AlCdSbS (space group Cc)
functional: r2SCAN+rVV10
energy of formation: -0.53 eV per atom

orthorhombic calcium hafnate
functional: HSE06
electronic permittivity: 3.86
lowest optical vibration at Γ: 86 cm⁻¹
highest vibration at Γ, with the longitudinal shift: 798 cm⁻¹

LaAg2Al3 (space group P6/mmm)
functional: r²SCAN
resistivity at 300 K of a square wire 8 nm wide in r2SCAN, with any correction for spin-orbit coupling: 34.0 μΩ cm
Drude lifetime of the electrons at 300 K in r2SCAN, with any correction for spin-orbit coupling: 14.1 fs
phonon-limited resistivity at 77 K by Ziman's formula in r2SCAN, with any correction for spin-orbit coupling: 2.97 μΩ cm
plasma energy in r2SCAN, with any correction for spin-orbit coupling: 4.46 eV
rise of the phonon-limited resistivity with temperature at 300 K in r2SCAN, with any correction for spin-orbit coupling: 0.362 % per K
ratio of the highest to the lowest resistivity by direction in r2SCAN, with any correction for spin-orbit coupling: 1.04

indium gallium selenide InGaSe₃ (space group P6₁)
functional: r2SCAN+rVV10
density: 5.27 g/cm³
energy above competing phases: -10 meV/atom
cohesive energy: 3.45 eV/atom

pseudowollastonite-type strontium germanate (space group C2/c)
functional: r2SCAN with independent particles and HSE06's gap
Abbe number: 50.2
spread of the onset of absorption between polarisations: 0.32 eV
electronic permittivity by independent particles: 2.81
limiting solar efficiency of a film 500 nm thick: 0.0 %
absorption coefficient at 589 nm: 0.00 per μm

cesium tellurite (space group P321)
functional: r2SCAN+rVV10
shear modulus: 8 GPa
Young's modulus: 22 GPa

Ac-Rh-Sn compound AcRh₂Sn₂ (space group P4/nmm), (1 0 3) facet
functional: r²SCAN
surface energy: 1.11 J/m²

magnesium indium telluride Mg₂In₂Te₅ (space group P3̄m1)
functional: HSE06
calculated least direct gap: 1.16 eV
calculated band gap with spin-orbit coupling: 0.88 eV

Ag4Mn3O8 (space group R32), (01-12) surface
functional: r2SCAN+U
ionization potential: 6.23 eV

GaMg₂AsN₄ (space group Pmn2₁), temperature: 300
functional: Boltzmann equation in the hybrid HSE06
mean lattice thermal conductivity at 300 K by the Boltzmann equation in HSE06: 61.04 W/(m K)
lattice thermal conductivity in its worst direction at 300 K by the Boltzmann equation in HSE06: 46.87 W/(m K)
ratio of the best direction's lattice thermal conductivity to the worst's at 300 K by the Boltzmann equation in HSE06: 1.46
mean width of the phonons, as a share of their frequency, at 300 K by the Boltzmann equation in HSE06: 0.51 %
share of the lattice thermal conductivity that is tunnelling between modes at 300 K by the Boltzmann equation in HSE06: 0.36 %

SnO₅S (space group C2/c), (1 0 0) facet
functional: r²SCAN
surface energy: 0.50 J/m²

Tb-Au-Bi compound TbAuBi₂ (space group P4/nmm)
functional: r²SCAN
bulk modulus: 69 GPa

Mg4CdTe5 (space group I-4)
functional: r²SCAN
calculated Kane energy of the transition across the least direct gap: 12.28 eV

calcite-type indium borate
functional: strained cells' levels (r2SCAN, without spin-orbit coupling)
electrons' deformation potential: 9.5 eV

Li-Au-Tl compound Li₃AuTl₂ (space group P3m1)
functional: r²SCAN
spin polarisation of the current, negative for the minority spin: 0.00 %
lowest plasma frequency of any direction: 5.78 eV
highest plasma frequency of any direction: 6.82 eV
resistivity times mean free path: 13.2 10⁻¹⁶ Ω m²
resistivity times mean free path, along the best axis: 11.2 10⁻¹⁶ Ω m²
resistivity times mean free path, along the worst axis: 14.4 10⁻¹⁶ Ω m²

zirconium bismuth telluride Zr₃BiTe (space group P2₁/m)
functional: r2SCAN+rVV10
volume: 24.6 Å³ per atom

yttrium molybdenum silicide Y₂Mo₃Si₄ (space group P2₁/c)
functional: r²SCAN
ratio of the second-greatest to the greatest of the three principal plasma energies: 0.97
share of sunlight that a flat surface absorbs: 48 %
transmittance of daylight through a film 200 nm thick: 0.00 %
plasmonic quality −ε1/ε2 at 555 nm: 0.00
reflectance at 555 nm: 48 %
contrast of the reflectance between polarisations at 555 nm: 6 points

antiperovskite InLa₃C
functional: r²SCAN
ratio of the second-greatest to the greatest of the three principal plasma energies: 1
share of sunlight that a flat surface absorbs: 50 %
transmittance of daylight through a film 200 nm thick: 0.00 %
plasmonic quality −ε1/ε2 at 555 nm: 0.13
reflectance at 555 nm: 50 %
contrast of the reflectance between polarisations at 555 nm: 0 points

rutile zinc fluoride
functional: r²SCAN
lattice thermal conductivity along a at 300 K by the Boltzmann equation in r2SCAN: 6.97 W/(m K)
lattice thermal conductivity along b at 300 K by the Boltzmann equation in r2SCAN: 6.97 W/(m K)
lattice thermal conductivity along c at 300 K by the Boltzmann equation in r2SCAN: 9.23 W/(m K)
free path beyond which half of the heat is carried at 300 K by the Boltzmann equation in r2SCAN: 12.1 nm
mean lattice thermal conductivity with one isotope of each element at 300 K by the Boltzmann equation in r2SCAN: 7.81 W/(m K)
share of the heat-carrying phonons' scattering that is by four-phonon collisions at 300 K by the Boltzmann equation in r2SCAN: 12.7 %

Y₆TeO₁₂ (space group R3̄)
functional: r²SCAN
density: 5.49 g/cm³
energy above competing phases: -42 meV/atom
cohesive energy: 6.62 eV/atom

In5P3S3 (space group Pmm2)
functional: strained cells' stresses (r2SCAN)
longitudinal modulus, as AMSET was given it: 65 GPa

CdBeSi₂P₄ (space group I4̄)
functional: derived from AMSET without the carriers' screening of phonons (r2SCAN's bands fitted to HSE06's, with spin-orbit coupling), and from the phonons' Boltzmann equation (r2SCAN)
peak figure of merit with holes at 600 K for the lattice scaled from 300 K: 0.2

ScTe (space group Fm-3m)
functional: r2SCAN+rVV10
density: 5.70 g/cm³
energy above competing phases: 76 meV/atom
cohesive energy: 4.65 eV/atom
states at Fermi level: 0.73 per eV per atom
measured: ScTe (hexagonal, P63/mmc): density 5.65 g/cm³ (298 K)

BaZn2O3 (space group Cmc21)
functional: r²SCAN
density: 5.86 g/cm³
energy above competing phases: 8 meV/atom
cohesive energy: 4.27 eV/atom